Computed values

With r2SCAN meta-GGA, we obtain for MnCuGaAl (space group Pmmm) an ε$_{1}$ at 633 nm of -0.27 and an imaginary part of the dielectric function at 633 nm of 17.
Calculations on PdHf$_{2}$Si$_{2}$ (space group Immm) with r2SCAN meta-GGA yield an ε$_{1}$ at 633 nm of 1.5 and an imaginary part of the dielectric function at 633 nm of 16.
Calculations on Pd$_{2}$Te (space group I4/mmm) with r2SCAN meta-GGA yield an ε$_{1}$ at 633 nm of -2.3 and an imaginary part of the dielectric function at 633 nm of 22.
With r2SCAN meta-GGA, we obtain for SrMgRhSn2 (space group P4/nmm) an ε$_{1}$ at 633 nm of -0.16 and an imaginary part of the dielectric function at 633 nm of 13.
Calculations on Zn$_{6}$Nb$_{7}$ (space group R$\bar{3}$m) with r2SCAN meta-GGA yield an ε$_{1}$ at 633 nm of 0.25 and an imaginary part of the dielectric function at 633 nm of 28.
With r2SCAN meta-GGA, we obtain for Ca2Pd2Si (space group C2/c) an ε$_{1}$ at 633 nm of -4.2 and an imaginary part of the dielectric function at 633 nm of 17.
With r2SCAN meta-GGA, we obtain for ZnAuCuMn (space group F$\bar{4}$3m) an ε$_{1}$ at 633 nm of -12 and an imaginary part of the dielectric function at 633 nm of 5.2.
Calculations on Au2PdAl (space group Cmcm) with r2SCAN meta-GGA yield an ε$_{1}$ at 633 nm of -9.8 and an imaginary part of the dielectric function at 633 nm of 17.
With r2SCAN meta-GGA, we obtain for RhRuSrAs$_{2}$ (space group I$\bar{4}$m2) an ε$_{1}$ at 633 nm of 4.5 and an imaginary part of the dielectric function at 633 nm of 16.
Calculations on Ga$_{5}$InAg$_{6}$ (space group C2/m) with r2SCAN meta-GGA yield an ε$_{1}$ at 633 nm of -27 and an imaginary part of the dielectric function at 633 nm of 18.
Calculations on TiSc$_{3}$P$_{4}$ (space group Cmmm) with r2SCAN meta-GGA yield an ε$_{1}$ at 633 nm of 8.5 and an imaginary part of the dielectric function at 633 nm of 13.
With r2SCAN meta-GGA, we obtain for Zn$_{2}$TiY (space group P4/mmm) an ε$_{1}$ at 633 nm of 1.6 and an imaginary part of the dielectric function at 633 nm of 19.